Simulation summary

| Crystal | Symmetry | Case | Theory | E_surf [J m-2] |
|---|---|---|---|---|
| C14 Laves phase Mg2Cu3Si(10-10) slab | - | 8.6 Å film | r2SCAN | 1.35 |
| ordered Hg0.6Zn0.4Se0.2Te0.8(11-20) slab | R3m | 8.8 Å film | MACE-MPA-0 (machine-learned potential) | 0.06 |